## adlayer of atomic Ti on Si/Ti-terminated C54-TiSi2(131) (axes a < b < c), 1.11 nm² cell
RPBE//rev-vdW-DF2 results
remark: not checked against measurements; the program warned about an electronic state
average formation energy per adsorbate with respect to solid Ti, 16.3 adsorbates/nm²: 0.11 eV

## gas-phase dissociative electron attachment e⁻ + Sb(OEt)2 → Sb(OEt) + OEt⁻
B2GP-PLYP-D3(BJ)//ωB97X-D3(BJ) results
remark: not checked against measurements
minimum energy thermochemically required for the reaction at 0 K: 1.26 eV